Crystal, System, Theory, Remark, Result
substitutional N on the C site at the Ti₃SiC₂(0001)/4H-SiC(0001) interface, 3.05×10¹⁴ atoms/cm², HSE06, an idealized interface; the same calculation in r2SCAN failed its lab check on Si and Ge, "substitutional site energy on the C site in the interior of 4H-SiC, relative to the main interface site 1.99 eV; E(X_C, fourth atomic layer of 4H-SiC) − E(X, main interface site) 1.54 eV; solute energy relative to the main interface site (substituted for C, second atomic layer on the Ti₃SiC₂ side) 0.00 eV; energy at the C site in bulk Ti₃SiC₂ relative to the main interface site 0.07 eV"
Al in place of Ge at the interface of NiGe(001) on Ge(001), 1.03×10¹⁴ per cm², r2SCAN, the contact is strongly strained; an idealized interface; this method failed its lab check, segregation energy from bulk Ge -0.80 eV; interfacial segregation energy relative to bulk NiGe -0.07 eV; dopant energy difference (NiGe interior minus Ge interior) -0.73 eV